Computed values

compound; space group; system; method; work function φ [eV]
Cu7Ag; Pmmm; (001) surface; r²SCAN; 4.29
tetragonal As1 Ir5 Sc1(001) surface; P4/mmm, tetragonal; -; r²SCAN; 5.20
rhombohedral Mg2 Ni3 Pt1(011̄5) surface; R3̄m, rhombohedral; -; r²SCAN; 4.29
AlB2-type MgB2; P6/mmm; (10-11) surface; r2SCAN+rVV10; 3.60
hexagonal N1 Sn1 Y3(112̄0) surface; P6₃/mmc, hexagonal; -; r²SCAN; 3.47
monoclinic Co1 Ga1 Th1(100) surface; C2/m, monoclinic; no spin; r²SCAN; 3.52
ScTaAl2; I4/mmm; (213) surface; r²SCAN; 3.76
tetragonal Rh1 Sn4(110) surface; I4₁/acd, tetragonal; -; r²SCAN; 4.36
monoclinic Ac3 B1 C2 N1(110) surface; P2/m, monoclinic; -; r²SCAN; 1.82
Ti10Ge3Si3; P-62m; (10-10) surface; r²SCAN; 4.57
Mn2FeRh4Pb; Pmmn; (001) surface; r²SCAN; 4.30
cubic Al1 Ru2 Sc1(331) surface; Fm3̄m, cubic; -; r²SCAN; 4.10